Computed values

| compound | symmetry | system | method | result |
|---|---|---|---|---|
| AuGeLa2 | P2_1/m, monoclinic | 197Au Mössbauer parameters | r2SCAN | electric quadrupole splitting at the gold nucleus 3.11 mm/s; V_zz(Au) 27.8 ×10²¹ V/m²; η_Q(Au) 0.58 |
| AuIn3La2 | Pmm2, orthorhombic | 197Au Mössbauer parameters | r2SCAN | electric quadrupole splitting at the gold nucleus 4.29 mm/s; V_zz(Au) 40.3 ×10²¹ V/m²; η_Q(Au) 0.13 |
| AuCu4Zn3 | Pmma, orthorhombic | 197Au Mössbauer parameters | r2SCAN | electric quadrupole splitting at the gold nucleus 0.31 mm/s |
| 6H-perovskite Ba3Ir2O9Zn | - | 193Ir Mössbauer parameters | r2SCAN | electric quadrupole splitting at the iridium nucleus 3.18 mm/s; V_zz(Ir) 20.6 ×10²¹ V/m²; η_Q(Ir) 0.02 |
| IrNi2Sr2 | C2/c, monoclinic | 193Ir Mössbauer parameters | r2SCAN | electric quadrupole splitting at the iridium nucleus -1.28 mm/s; V_zz(Ir) -8.09 ×10²¹ V/m²; η_Q(Ir) 0.41 |
| IrRu5Tc2 | Amm2, orthorhombic | 193Ir Mössbauer parameters | r2SCAN | electric quadrupole splitting at the iridium nucleus -0.75 mm/s; V_zz(Ir) -4.86 ×10²¹ V/m²; η_Q(Ir) 0.16 |
| IrTaTi2 | P4_2/mmc, tetragonal | 193Ir Mössbauer parameters | r2SCAN | electric quadrupole splitting at the iridium nucleus -1.44 mm/s; V_zz(Ir) -8.45 ×10²¹ V/m²; η_Q(Ir) 0.80 |
| GeIrNi2 | P4/mmm, tetragonal | 193Ir Mössbauer parameters | r2SCAN | electric quadrupole splitting at the iridium nucleus -3.68 mm/s; V_zz(Ir) -23.9 ×10²¹ V/m²; η_Q(Ir) 0.00 |
| ScMgIr2Ga2 | P-3m1 | 193Ir Mössbauer spectrum | r2SCAN | electric quadrupole splitting at the iridium nucleus 2.90 mm/s; V_zz(Ir) 18.8 ×10²¹ V/m²; η_Q(Ir) 0.00 |
| Ca2PdAuN | P4/mmm | 197Au Mössbauer spectrum | r2SCAN | electric quadrupole splitting at the gold nucleus -0.61 mm/s; V_zz(Au) -5.74 ×10²¹ V/m²; η_Q(Au) 0.00 |
| Pd2AuGa | P4/mmm | 197Au Mössbauer spectrum | r2SCAN | electric quadrupole splitting at the gold nucleus 0.04 mm/s; V_zz(Au) 0.38 ×10²¹ V/m²; η_Q(Au) 0.00 |
| Au6GaSr | R-3m, rhombohedral | 197Au Mössbauer parameters | r2SCAN | electric quadrupole splitting at the gold nucleus -1.78 mm/s; V_zz(Au) -16.1 ×10²¹ V/m²; η_Q(Au) 0.51 |
| Co2Ga3Hf3Ir | P-62m, hexagonal | 193Ir Mössbauer parameters | r2SCAN | electric quadrupole splitting at the iridium nucleus 6.29 mm/s; V_zz(Ir) 40.8 ×10²¹ V/m²; η_Q(Ir) 0.00 |
| As3AuNi4Y2 | P-4m2, tetragonal | 197Au Mössbauer parameters | r2SCAN | electric quadrupole splitting at the gold nucleus -0.60 mm/s; V_zz(Au) -5.62 ×10²¹ V/m²; η_Q(Au) 0.00 |
| AsIrSb | P2_1/c, monoclinic | 193Ir Mössbauer parameters | r2SCAN | electric quadrupole splitting at the iridium nucleus 2.33 mm/s; V_zz(Ir) 13.7 ×10²¹ V/m²; η_Q(Ir) 0.79 |
| Au2Be2Cu3 | C2/m, monoclinic | 197Au Mössbauer parameters | r2SCAN | electric quadrupole splitting at the gold nucleus -2.03 mm/s; V_zz(Au) -18.6 ×10²¹ V/m²; η_Q(Au) 0.44 |